Computed values

We ran a mean-field microkinetic model on RPBE//rev-vdW-DF2 (worse than guessing on published processes) on thermal ALD of Mo on Mo(110) from MoBr4, then NH3 (doses: 10 Pa for 2 s then 100 Pa for 10 s, with 5 s purges) (remark: this model missed its lab check; no growth of Mo; that may be false, as this functional puts deposition too far uphill) and found that its net number of Mo atoms deposited per unit area per cycle at 100 °C is 0.00 atoms/nm², its net number of Mo atoms deposited per unit area per cycle at 200 °C is 0.00 atoms/nm² and its net number of Mo atoms deposited per unit area per cycle at 300 °C is 0.00 atoms/nm².